DFT results

Compound & Space group & System & Theory & Remark & Result \\
\hline
wurtzite GaN & - & interstitial W diffusion, +3 charge state, unpaired electrons: 1 & RPA+ on r²SCAN's orbitals & this method missed its lab check & migration barrier (within the (0 0 1) plane) 1.44 eV \\
InAsS$_3$ & Pnma, no. 62 & Ge-for-As substitution ($\mathrm{Ge_{As}}$), under the most favorable growth conditions for the defect & r²SCAN+rVV10 with HSE06 band edges & further charges may be stable & formation energy with Fermi level at valence band top (charge +1) 0.20 eV; formation energy with Fermi level at valence band top (charge 0) 0.97 eV; formation energy with Fermi level at valence band top (charge -1) 1.67 eV \\
ilmenite NbLiO$_3$ & - & neutral missing O atom ($\mathrm{V_{O}}$), O-rich growth conditions & r2SCAN & - & formation energy 5.82 eV \\
RbMoO3(IO3) & Pna21 & O vacancy, site 4a at 0.06 0.52 0.97 & r²SCAN with HSE06 band edges & further charges may be stable & transition level above valence band (+2/+1) 2.62 eV; transition level below conduction band (+2/+1) 1.13 eV \\